Computed values

Compound; Space group; Theory; Remark; Net magnetic moment [μB/atom]
rhombohedral Laves phase Sm2Rh3Ga; -; r2SCAN; 4f moments left out; 0.00
NaB2PO6; P2_1; r2SCAN; -; 0.00
Ba2NbVO6; I4/mmm; r2SCAN+U; -; 0.00
Li3AlS3; C222_1; r2SCAN+rVV10; -; 0.00
KNaO2; I4122; r2SCAN; -; 0.00
FeNiP; P-62m; r2SCAN; -; 0.00
beta-mercuric chromate; -; r2SCAN+rVV10; -; 0.00
(SOF3)(BF4); R3m; r2SCAN+D4; -; 0.00
spinel Ni2CoS4; -; r2SCAN; -; 0.10
KZnAs; P63/mmc; r2SCANh; -; 0.00
scandium chromite; Pnma; r2SCAN+U; -; 0.00
Sr3Mn2O6(O2); Cm; r2SCAN+U; -; 0.00
Na5GaGe2; P2_1/m; r2SCAN; -; 0.00
Ag2HgGeTe4; I-42m; r2SCAN; -; 0.00
Ba3Fe2O6; Imm2; r2SCAN; -; 0.00
BaPb4WO8; P-4n2; r2SCAN; -; 0.00
cobalt aluminide; P2_13; PBE; -; 0.00
Li3CuFe4O12; Immm; r2SCAN; -; 0.00
Ni5Be4B; P4/mmm; r2SCAN; -; 0.00
lead pyrosulfate; C2; r2SCANh; -; 0.00
Mn2OF2; C2/c; r2SCAN+U; -; 0.00
IrAsSe; P2_13; PBE; -; 0.00
Sc3Ni3As2S; P-62m; PBE; -; 0.00
Ca2ReC2; Pnma; r2SCAN; -; 0.00